Simulation summary

ZrSi5C6 in P-4m2, tetragonal
functional: GFN1-xTB (tight binding)
remark: without LO-TO splitting
ω_max(Γ): 738 cm-1

TiNi5Cu10 in Cmmm
functional: EAM (force field)
remark: without LO-TO splitting
ω_max(Γ): 343 cm-1

C22H14N2 in P21/c, monoclinic, at p = 2 GPa
functional: rVV10
remark: without LO-TO splitting
ω_max(Γ): 3428 cm-1

B4 magnesium selenide, -1.5% uniaxial deformation along [1-100]
functional: PBEsol
remark: without LO-TO splitting
ω_max(Γ): 292 cm-1